Computed values

## orthorhombic Cd2OSe (space group Pnma), Te substitutional on Se (TeSe), 25% Te
HSE06 hybrid DFT results
calculated gap between filled and empty levels: 0.000 eV

## orthorhombic In7AlAs8 (space group Pmm2)
DFT-LDA results
calculated gap between filled and empty levels: 0.029 eV

## In4NPAs2 (space group Pm), Cd substituting for In (site 1 of 4), 1 in 16
HSE06 hybrid DFT results
calculated gap between filled and empty levels: 0.000 eV

## monoclinic KCr5S8 (space group C2/m), neutral S-site vacancy (VS) (site 2 of 4), 28-atom cell
HSE06 hybrid DFT results
remark: not the ground state
calculated gap between filled and empty levels: 0.312 eV
net spin moment of the cell: 30 μB
largest spin moment on one atom: 3.135 μB

## monoclinic Mg2CdZn3S6 (space group Cm), Cl substitutional on S (ClS) (next to 2 Cd and 2 Zn), 1 in 12
HSE06 hybrid DFT results
calculated gap between filled and empty levels: 0.000 eV

## monoclinic InGa6P3Sb4 (space group Cm), neutral Sb-on-Ga antisite (SbGa) (site 1 of 6), 42-atom cell
DFT (PBEsol) results
calculated gap between filled and empty levels: 0.000 eV

## trigonal CdZnSSe (space group P3m1), Cl substitutional on S (ClS) (next to 4 Cd), 25% Cl
HSE06 hybrid DFT results
remark: doubtful: the moment doesn't fit the electron count, so bands are partly filled on this k-mesh
calculated gap between filled and empty levels: 0.000 eV
net spin moment of the cell: 0.556 μB
largest spin moment on one atom: 0.133 μB

## Mg2Cd2Zn3O7 (space group R3m), neutral Mg vacancy (site 1 of 2), 42-atom cell
DD-RSH-CAM results
calculated gap between filled and empty levels: 0.667 eV
net spin moment of the cell: 2 μB
largest spin moment on one atom: 0.800 μB